DFT results

* cubic Pd [Fm-3m, #225], Ag solute substituting for Pd at the edge dislocation with Burgers vector 1/2⟨110⟩, Burgers vector 1/2⟨110⟩, line along ⟨112⟩, glide plane (111), one defect per 9.5 Å of line: PBEsol separation between the most favourable binding site and the centre of the dislocation core 3.5 angstrom
* α-cristobalite SiO2(101) with a single-silanol density of 4.9 nm⁻², band of the bend of OH bonded to Si (mixed with the Si-O stretch of O bonded to Hf and Si; the higher in wavenumber of 2 such; one mode per cell) at the reacting site before the step O-Hf(C5H5)(OH)2* + H2O → O-Hf(OH)3* + CpH (earlier: HfCp(NMe2)3 binds at O-H and loses NMe2 as HNMe2, then H2O replaces the grafted group's NMe2 with OH, releasing HNMe2 (twice)), 1.6 nm² cell: r²SCAN+rVV10 fraction of the band's vibrational character from the assigned motion 55 %
* AlN, As_Al, charge -1, 1 unpaired electron, no free-carrier scattering, 1e20 defects/cm³: HSE06 (partly with r²SCAN force constants) + T-matrix and Boltzmann transport (remark: the same calculation in r2SCAN missed its lab check on dopants that give free carriers; the defect's scattering is probably a little low; leaves out scattering by the defect's spin or reorientation; from a small supercell, whose images affect the defect strongly) avg. phonon-defect relaxation rate 1/τ_def (f = 2 THz) 3.8 ns⁻¹, avg. phonon-defect relaxation rate 1/τ_def (f = 3 THz) 250 ns⁻¹, avg. phonon-defect relaxation rate 1/τ_def (f = 4 THz) 200 ns⁻¹, avg. phonon-defect relaxation rate 1/τ_def (f = 6 THz) 150 ns⁻¹, avg. phonon-defect relaxation rate 1/τ_def (f = 8 THz) 140 ns⁻¹, avg. phonon-defect relaxation rate 1/τ_def (f = 12 THz) 150 ns⁻¹
* [Au(C2H3O2)(H2O)](aq) + C2H3O2⁻(aq) ⇌ [Au(C2H3O2)2]⁻(aq) + H2O, ligand, in any protonation state: acetate: ωB97M-V/SMD//B3LYP-D4 with no outer waters (remark: this method missed its lab check; the method's mean absolute error on like measurements is 9.3 log units) log stability constant (log₁₀ K) at 25 °C 7.3, standard Gibbs free energy change for the reaction at 25 °C -41.6 kJ mol⁻¹